DFT results

* free-standing (101) slab of tetragonal (P42/nmc) Hf0.5Zr0.5O2 with 6 cation layers, indexed on a 3.6 × 3.6 × 5.2 Å cell, Hf and Zr in alternate planes, bare, doped with 1 N for O and 1 F for O per 45 Å² cell, dopants in the second cation layer: r2SCAN+rVV10 (remark: not checked against measurements; the doped film is only metastable) solution energy of nitrogen for host + HF + NH3 → N-doped host + H2O 1.559 eV per N, doping-induced change in the vacuum level difference (dopant-side surface minus opposite surface) -0.82 eV